DFT results

K4Fe(P3O9)2·4H2O (space group P-1, no. 2) | Slack's formula on r²SCAN+U's elastic constants | Slack-model lattice thermal conductivity κL at 300 K 0.5 W/(m K)
ordered MoTe0.5Se1.5 (space group P3m1, no. 156) | Slack's formula on r²SCAN+rVV10's elastic constants | Slack-model lattice thermal conductivity κL at 300 K 6.22 W/(m K)
Ag2BeSiS4 (space group I-4) | Slack's formula on r²SCAN's elastic constants | Slack-model lattice thermal conductivity κL at 300 K 1.7 W/(m K)
Ag2CdSiTe3Se (space group P1) | Slack's formula on r²SCAN+rVV10's elastic constants | Slack-model lattice thermal conductivity κL at 300 K 0.7 W/(m K)
ordered Mg0.5Hg0.5Te (space group I-42d, no. 122) | Slack's formula on r²SCAN+rVV10's elastic constants | Slack-model lattice thermal conductivity κL at 300 K 0.7 W/(m K)
orthorhombic MgSiN2 (space group Pna21, no. 33) | Slack's formula on r²SCAN's elastic constants | Slack-model lattice thermal conductivity κL at 300 K 24.81 W/(m K) [experiment: thermal conductivity = 23 W/(m K) (ceramic, 300 K)]
LuYO2(O2) (space group Cm, no. 8) | Slack's formula on r²SCAN's elastic constants | Slack-model lattice thermal conductivity κL at 300 K 9.1 W/(m K)
KSc(CO3)2 (space group R-3, no. 148) | Slack's formula on r²SCAN's elastic constants | Slack-model lattice thermal conductivity κL at 300 K 2.48 W/(m K)